DFT results

crystal, theory, remark, result
homogeneous gas-phase protolytic reaction between PtF6 and HBr producing PtBrF5 and HF, ωB97M-V//ωB97X-D3(BJ), this method missed its lab check on transition metals' reaction enthalpies; strong spin-orbit coupling is left out, molar reaction enthalpy ΔrH at T = 298 K -141.7 kJ/mol; ΔG of reaction at 100 °C and 1 bar -148.7 kJ/mol; ΔG of reaction at 200 °C and 1 bar -150.4 kJ/mol; ΔG of reaction at 300 °C and 1 bar -152.1 kJ/mol; ΔG of reaction at 400 °C and 1 bar -153.8 kJ/mol
the gas-phase ligand exchange MoH2(O)Cl2 + SiH4 → MoH3(O)Cl + SiH3Cl, ωB97M-V//ωB97X-D3(BJ), not checked against measurements, molar reaction enthalpy ΔrH at T = 298 K -4.4 kJ/mol; ΔG of reaction at 100 °C and 1 bar -10.2 kJ/mol; ΔG of reaction at 200 °C and 1 bar -11.9 kJ/mol; ΔG of reaction at 300 °C and 1 bar -13.5 kJ/mol; ΔG of reaction at 400 °C and 1 bar -15.2 kJ/mol
the gas-phase protolysis SiH(N(CH3)2)3 + HI → SiHI(N(CH3)2)2 + HN(CH3)2, PBE0-D3(BJ)//ωB97X-D3(BJ), -, molar reaction enthalpy ΔrH at T = 298 K -30.6 kJ/mol
the gas-phase ligand exchange RhF6 + BCl3 → RhClF5 + BCl2F, ωB97M-V//ωB97X-D3(BJ), not checked against measurements, molar reaction enthalpy ΔrH at T = 298 K -114.3 kJ/mol; ΔG of reaction at 100 °C and 1 bar -128.1 kJ/mol; ΔG of reaction at 200 °C and 1 bar -131.5 kJ/mol; ΔG of reaction at 300 °C and 1 bar -134.9 kJ/mol; ΔG of reaction at 400 °C and 1 bar -138.3 kJ/mol
gas-phase protolysis Pt(MeCp)(CH3)2F + HF → Pt(MeCp)(CH3)F2 + CH4, PW6B95-D3(BJ)//ωB97X-D3(BJ), the same calculation in ωB97M-V missed its lab check on transition metals' reaction enthalpies, molar reaction enthalpy ΔrH at T = 298 K 16.8 kJ/mol
homogeneous gas-phase protolytic reaction between Ti(CH3)Cl3 and HCOOH producing Ti(HCOO)Cl3 and CH4, PBE0-D3(BJ)//ωB97X-D3(BJ), the same calculation in ωB97M-V missed its lab check on transition metals' reaction enthalpies, molar reaction enthalpy ΔrH at T = 298 K -131.3 kJ/mol
gas-phase ligand exchange Ru(Et)Cp(CO)2 + SiH(CH3)3 = RuHCp(CO)2 + Si(CH2CH3)(CH3)3, PW6B95-D3(BJ)//ωB97X-D3(BJ), not checked against measurements, molar reaction enthalpy ΔrH at T = 298 K -63.8 kJ/mol
gas-phase ligand exchange SiH(CH3)3 + Si(CH3)3(N(CH3)2) → SiH(CH3)2(N(CH3)2) + Si(CH3)4, r2SCAN-D4//ωB97X-D3(BJ), not checked against measurements, molar reaction enthalpy ΔrH at T = 298 K 0.8 kJ/mol